Calculated properties

Formula & Space group & Theory & Result \\
\hline
K2HgTe2 & Ibam & a learned potential, on slabs that it relaxed and DFT didn't & area-weighted surface energy of the Wulff shape (MLIP-relaxed slabs, no DFT relaxation) 0.25 J m⁻²; Wulff area fraction of the main facet family from slabs relaxed with a machine-learning potential but not with DFT 29 %; Wulff shape flatness (MLIP-relaxed slabs, no DFT relaxation) 1.1; elongation of the Wulff construction from slabs optimized with a machine learning interatomic potential but not with DFT 1.045; Wulff shape sphericity (MLIP-relaxed slabs, no DFT relaxation) 0.92 \\
Cu$_2$Sr$_5$O$_8$ & I4/mmm & r²SCAN+U & elongation of the Wulff shape 1; flatness of the equilibrium crystal habit 1.28; surface area fraction of the dominant form on the equilibrium crystal shape 54 %; weighted surface energy γ̄ (Wulff shape) 0.98 J m⁻²; energy of formation of a 5 nm nanocrystal -2.188 eV atom⁻¹; particle sphericity from the Wulff construction 0.934 \\